Calculated properties

| crystal | space group | case | theory | remark | result | experiment |
|---|---|---|---|---|---|---|
| Cr2Pd | P4/nmm | at 2 GPa | r2SCAN | - | density of states within about 0.2 eV of the Fermi energy 0.899 states/eV per atom | - |
| ordered Fr2Se0.5S2.5 | Cm | - | PBEsol | - | K0 13 GPa | - |
| Ga2Al3N5 | I4/mmm | at 6 GPa | r2SCAN | - | a 2.889 Å; unit-cell parameter c 20.45 Å; ρ 5.650 g/cm³; average nearest-neighbor distance 2.021 Å; shortest bond length from N to its first coordination sphere 1.988 Å; maximum distance from N to its first-shell neighbors 2.066 Å | - |
| Cs2Sr2SbAs | P4mm | - | PBEsol | - | lowest Γ-point phonon frequency excluding acoustic modes (imaginary reported as negative) 26.63 1/cm | - |
| Hf2ZrPt3Ni3Zn3 | Imm2 | - | r2SCAN+rVV10 | - | V/N 15.0 A^3/atom | - |
| SnSi6C | P-42m | - | PBEsol | - | V/N 18.5 A^3/atom | - |
| VTi3C4 | I4/mmm | - | r2SCAN | - | electron-phonon resistivity at 300 K 30.3 uOhm cm | - |
| ordered KTa0.5Nb0.5O3 | Imm2 | - | PBEsol | - | lowest Γ-point phonon frequency excluding acoustic modes (imaginary reported as negative) -29.90 1/cm; average high-frequency dielectric constant 5.588; direction-averaged n(0) 2.364 | KTa0.5Nb0.5O3 (alloy): refractive index 2.275 (film, at 488 nm) |
| In2GaP2Sb | Cm | - | PET-OMat-S (machine-learned potential) | - | formation enthalpy -0.19 eV per atom | - |
| HfTiLi | P4/nmm | - | PBEsol+DMFT | - | highest long-lived on-site d-electron moment in the paramagnetic (PM) phase 0.199 μB; largest equal-time local magnetic moment of any d shell 1.648 μB; quasiparticle mass enhancement factor m*/mb 1.105 | - |
| MgCd2Bi2 | P-3m1 | - | WC | - | theoretical electronic band gap 0.00 eV | - |
| ordered FeAl1.5Ga0.5 | C2 | - | r2SCAN+rVV10 | doubtful | conduction-band effective mass 3.17 m0 | - |
| ThCr2Si2-type SmIr2Si2 | - | - | r2SCAN | - | formation enthalpy -1.09 eV per atom | - |
| GaBiSe | P2_1/m | at the lattice parameters of AlBiSe | MN12-SX | - | theoretical minimum direct band gap 1.032 eV | - |
| ZrAuIn | P6_3mc | - | PBEsol | - | formation enthalpy -0.50 eV per atom | - |
| LaNi3Cu2 | Cmmm | - | LDA | doubtful: it includes the strain energy of another functional's geometry | formation enthalpy -0.24 eV per atom | LaNi3Cu2 (P6/mmm): formation enthalpy -128.3 kJ/mol (298 K) |
| zincblende CdSe | - | uniaxial [110] strain of +1.5% | LDA | - | lowest Γ-point phonon frequency excluding acoustic modes (imaginary reported as negative) 174.2 1/cm | - |
| ordered SnS0.4Se0.4Te0.2 | R3m | - | PET-MAD-S 1.6 (machine-learned potential) | - | V/N 27.8 A^3/atom | - |
| ZnZrIrNi | F-43m | - | PBEsol | - | lowest Γ-point phonon frequency excluding acoustic modes (imaginary reported as negative) 135.2 1/cm | - |
| Mg2La3In | Cmmm | - | PBEsol | - | electron-phonon resistivity at 300 K 106.1 uOhm cm | - |
| TaAs | I4_1md | - | PBEsol | - | V/N 17.0 A^3/atom | - |
| BaPdCuAl | R3m | - | LDA | - | formation enthalpy -0.39 eV per atom | - |
| ordered Mg0.25Cd0.5Zn0.25S | R3m | - | MACE-MPA-0 (machine-learned potential) | - | elastic modulus C44 15.00 GPa; Voigt-Reuss-Hill Poisson ratio ν_VRH 0.352; aggregate compressional wave velocity VP 4.540 km s⁻¹; shear sound speed (polycrystalline) 2.170 km s⁻¹; elastic-constant Debye temperature TD 252.0 K | - |
| Li2LaAlO4 | I-42m | - | HSEsol | without LO-TO splitting | highest phonon wavenumber at q = 0 (without LO–TO splitting) 709 1/cm | - |
| TiWVC3 | P3m1 | +1% equibiaxial strain in (10-10) | HSE06 | - | theoretical electronic band gap 0.00 eV | - |
| TaNbP2 | Pmm2 | +1.5% biaxial strain in the (010) plane, other dimensions held | HSE12s | - | theoretical electronic band gap 0.00 eV | - |
| Ti4PN2S | P-6m2 | - | r2SCAN | - | electron-phonon resistivity at 300 K 24.1 uOhm cm | - |
| SrAuAs | P-6m2 | - | HSE06 | without LO-TO splitting | highest phonon wavenumber at q = 0 (without LO–TO splitting) 162 1/cm | - |
| Ga2BP3 | Cmc2_1 | - | r2SCAN | - | a 10.89 Å; cell parameter along the b axis 6.278 Å; unit-cell parameter c 5.951 Å; ρ 3.971 g/cm³; average nearest-neighbor distance 2.107 Å; shortest bond length from P to its first coordination sphere 1.985 Å | - |
| ordered Hg0.25Zn0.75Se0.25Te0.75 | Pmm2 | - | LDA | - | K0 55 GPa | - |
| ordered Ba0.5Sr2.5SiO5 | Fmm2 | -1.2% equibiaxial strain in (001) | PET-OMAD-S (machine-learned potential) | - | V/N 14.3 A^3/atom | - |
| TaPtCuAl | F-43m | - | EAM (force field) | without LO-TO splitting | highest phonon wavenumber at q = 0 (without LO–TO splitting) 220 1/cm | - |